Calculations on FeAl3Sb4 (P-4m2) with r²SCAN yield a calculated least direct gap of 0.72 eV.
With HSE06, we obtain for AgGaAl2S5 (P21) a calculated least direct gap of 3.08 eV, a density of 3.32 g/cm³ and an energy above competing phases of 47 meV/atom.